DFT results

| crystal | symmetry | system | method | distance from the Ni atom to its nearest neighbour, Te (charge 0) [Å] | displacement of the Ni atom from the lattice site (charge 0) [Å] | distance from the Ni atom to its nearest neighbour, Te (charge -1) [Å] | displacement of the Ni atom from the lattice site (charge -1) [Å] |
|---|---|---|---|---|---|---|---|
| Mg$_3$CdTe$_4$ | P$\bar{4}$3m | substitutional Ni impurity at the Mg site (Ni$_\text{Mg}$), an ordered alloy | HSE06 | 2.63 | 0.14 | 2.62 | 0.02 |